First-principles data

According to a dielectric-dependent hybrid+SOC, SrZrO3/BaHf0.75Sn0.25O3 on BaHf0.75Sn0.25O3(001) (remark: this method failed a lab check: barrier for electrons) has a barrier height for electrons going from SrZrO3 to BaHf0.75Sn0.25O3 of 0.210 eV.

According to r²SCAN+rVV10, P41212 TeO2(101) on R-3c Ga2O3(10-11), fit 2 has an interfacial work of separation of 1.27 J/m^2, a minimum atom–atom distance between film and substrate of 1.87 Å and an interface dipole barrier of -0.750 eV.

According to r²SCAN+rVV10, C2/c Ta2O5(111) covered by P21/c LaVO4(001) has an interfacial work of separation of 1.34 J/m^2, a minimum atom–atom distance between film and substrate of 2.02 Å and an interface dipole barrier of -0.816 eV.

According to r²SCAN+rVV10, I4/mmm BaO2(110) covered by P63/mmc PdTe(10-10) has a minimum atom–atom distance between film and substrate of 3.27 Å and an interface dipole barrier of 1.73 eV.

According to r²SCAN+rVV10, Pm-3m LaAlO3(110) covered by P63/mmc Be(10-10) (remark: this method failed a lab check: work of separation) has an interfacial work of separation of 1.37 J/m^2.

According to r²SCAN+rVV10, Ima2 Ba2In2O5(100) covered by I4/mmm Ba3In2O6(001) has a minimum atom–atom distance between film and substrate of 2.06 Å.

According to r²SCAN+rVV10, P63mc AlN(11-20) covered by I4/mcm Mo5Si3(101) has a minimum atom–atom distance between film and substrate of 1.83 Å and an interface dipole barrier of 0.705 eV.

According to r²SCAN+rVV10 with HSE06 band edges, I4/mmm Sr4P2O(001) covered by Fm-3m SrTe(100) has a barrier height for holes going from SrTe to Sr4P2O of 0.0168 eV and a barrier height for electrons going from Sr4P2O to SrTe of 0.309 eV.

According to r²SCAN+rVV10, Pm-3m VRh3(110) on P2/c Lu2WO6(001) has a minimum atom–atom distance between film and substrate of 1.83 Å and an interface dipole barrier of 0.324 eV.

At the r²SCAN+rVV10 with HSE06 band edges level, the Fm-3m TaC(100)/P-4m2 InGaSb2(001) [zincblende (100)] contact (remark: this method failed a lab check: a barrier's change between two metals on one substrate) shows an n-SBH of 0.155 eV and a p-SBH of -0.0430 eV.

At the r²SCAN level, the (111) surface of La3Sb5O12 (space group I-43m) shows a surface formation energy of 0.75 J/m^2.

According to r²SCAN+rVV10 with HSE06 band edges, Pnma IrSi(011) on P63mc CdSe(10-10) (remark: this method failed a lab check: a barrier's change between two metals on one substrate) has an n-SBH of 0.386 eV and a p-SBH of 1.07 eV.

According to r²SCAN+rVV10 with HSE06 band edges, I4mm BaSrTi2O6(100) [perovskite (110)] covered by Pnma YScO3(100) has a barrier height for holes going from YScO3 to BaSrTi2O6 of -0.224 eV and a barrier height for electrons going from BaSrTi2O6 to YScO3 of 2.77 eV.

According to r²SCAN+rVV10 with HSE06 band edges, the Fm-3m Ca(111)/P63/mmc BaAgP(0001) contact, fit 2 (remark: this method failed a lab check: a barrier's change between two metals on one substrate) has an n-SBH of 0.904 eV and a p-SBH of -0.169 eV.

According to r²SCAN+rVV10 with HSE06 band edges, Cmcm BaPd(010) on R-3m MgCN2(01-12) (remark: this method failed a lab check: a barrier's change between two metals on one substrate) has an n-SBH of 1.20 eV and a p-SBH of 3.83 eV.

According to r²SCAN+rVV10, P21/m Bi2In4S9(101) covered by Fm-3m Ag(110), fit 4 (remark: this method failed a lab check: work of separation) has an interfacial work of separation of 0.754 J/m^2.

At the HSE06+SOC level, Ge/Si on Si0.63Ge0.37(110) shows a barrier height for electrons going from Ge to Si of -0.368 eV, a barrier height for holes going from Ge to Si of 0.891 eV, a calculated bandgap of Ge of 0.491 eV and a calculated bandgap of Si of 1.01 eV. Measurements on the interface of Ge with Si find a valence band offset of 0.78 eV (in size, unstrained, derived from SiGe alloy core levels assumed as reference, spatially resolved EELS). Measurements on the interface of Si with Ge find a conduction band offset of 0.24 eV (in size, 298 K, n-Ge on p-Si heterojunction, capacitance-voltage).

At the r²SCAN level, the Be/BeTe(110) contact shows an interfacial energy per unit area (γ_int) of 2.00 J/m^2.

According to HSE06 with r²SCAN's spin-orbit shift, 1L-MgCl2/1L-MoTe2 has a calculated bandgap of MoTe2 of 1.37 eV and a calculated bandgap of MgCl2 of 7.44 eV.

According to r²SCAN+rVV10, P-43m Cu3VS4(100) covered by Fm-3m Rh(100), fit 2 has a minimum atom–atom distance between film and substrate of 2.31 Å and an interface dipole barrier of -0.00129 eV.

At the r²SCAN+rVV10 with HSE06 band edges level, TiN(001)/Hf-ended SrHfO3(101) shows an n-SBH of 1.65 eV.

At the GGA-PBEsol level, BiCuOTe (space group P4/nmm, No. 129) shows a magnetization M of 0.00 Bohr magnetons per atom.

According to r²SCAN+rVV10, P21/c Ba3As14(010) covered by P-4m2 AlInAs2(100) [zincblende (110)] has an interfacial work of separation of 0.452 J/m^2, a minimum atom–atom distance between film and substrate of 2.41 Å and an interface dipole barrier of -0.128 eV.

At the r²SCAN+rVV10 with HSE06 band edges level, P4/nmm PrSF(001) covered by Pnnm OsP2(101) (remark: 4f levels left out) shows a barrier height for holes going from OsP2 to PrSF of 1.86 eV and a barrier height for electrons going from PrSF to OsP2 of 1.16 eV.